Computed values

Task: estimate the PBE result for niobium tungsten oxide (NbWO4) in No. 65.
Answer: bulk modulus B 257 GPa